Y2TeSe (space group R-3m, no. 166)
functional: TPSS
density of states within about 0.4 eV of the Fermi energy: 0.422 states/eV per atom

MoSiC2 (space group P6_3mc, no. 186), Nb_Mo, 25% Nb-doped
functional: PBE
density of states within about 0.4 eV of the Fermi energy: 0.431 states/eV per atom

Nb2WMoS8 (space group Pmm2, no. 25), Sb_Nb (site 1 of 2), on 1 of 8 sublattice sites
functional: r2SCAN+D3(BJ)
density of states within about 0.4 eV of the Fermi energy: 0.343 states/eV per atom

Pt3Si2 (space group Cmcm, no. 63)
functional: RPBE
density of states within about 0.4 eV of the Fermi energy: 0.336 states/eV per atom